Computed values

At the DFT-PBEsol level, a Mg₂Zn₃S₅(100) slab (I4̄m2) (7.7 Å thin film) shows an E_vac − E_CBM of 3.56 eV.
At the DFT (r2SCAN) level, the (001) face of baryte (BaSO₄) (3.6 Å thin film) shows an E_vac − E_CBM of 1.50 eV.
At the rVV10 level, a 2D sheet of HfTe₅ (Cm) (1 ML) shows an E_vac − E_CBM of 4.62 eV.
According to WC, a RbBS₃(001) slab (P2₁/c) (11.2 Å thin film) has an E_vac − E_CBM of 2.47 eV.
According to HSE12, the (100) surface of Cs5AuBr4 (I4/mmm) (10.2 Å film) has an E_vac − E_CBM of 1.30 eV.
According to hybrid DFT (HSE06), a Rb₂CuTaSe₄(010) slab (Fddd) (10.4 Å thin film) has an E_vac − E_CBM of 2.95 eV.
At the MS2 level, a 2D sheet of Zr₂TiS₆ shows an E_vac − E_CBM of 5.54 eV.
At the DFT (r2SCAN) level, the (100) surface of Cd4ZnTe5 (I-4) (20.2 Å film) shows an E_vac − E_CBM of 4.22 eV.
At the DFT-PBEsol level, V_Po⁰ in a sheet of RhPoBr (calculated in a cell of 36 atoms) (remark: doubtful) shows an E_vac − E_CBM of 4.00 eV.
At the HSEsol level, the (100) surface of BaLaS2F (P4/nmm) (8.3 Å film) shows an E_vac − E_CBM of 3.32 eV.
According to BLYP, a cubic Rb₂PdI₆(111) slab (12.8 Å thin film) has an E_vac − E_CBM of 5.12 eV.
At the DFT (r2SCAN) level, an Y₂Se₃(001) slab (Fddd) (12.1 Å thin film) shows an E_vac − E_CBM of 3.38 eV.